DFT results

beta-gold monoselenide [C2/m] / HSE06 + spin-orbit coupling / largest principal hole effective mass 1.0 m₀ / hole DOS mass mdh 0.65 m₀ / valence band effective density of states Nv at 300 K 1.3e+19 cm^-3